DFT results

According to DFT-LDA, ZrSiS (zirconium silicon sulfide) in P4/nmm, #129 has a calculated E_LUMO − E_HOMO of 0.000 eV.